Computed values

elementary step Mo(cyclo[CCHCHCHCHCH])(C$_6$H$_6$)(ads) → Mo(C$_6$H$_6$)(ads) + cyclo[CCHCHCHCHCH](ads) on the Mo(110) surface | r2SCAN+rVV10//rev-vdW-DF2 (remark: the same calculation in rev-vdW-DF2 missed its lab check; the barrier may be too low, as DFT didn't follow the whole path; the barrier may be far too high, as the path may not begin at the reactant's lowest pose) | E$_a$ from the adsorbed reactant 1.12 eV
SiH(a) → H(a) + Si(a) dissociation step on the Ru(10$\bar{1}$1) facet | rev-vdW-DF2 (remark: this method missed its lab check; the saddle is mainly another motion than the bond's breaking) | E$_a$ from the adsorbed reactant 0.51 eV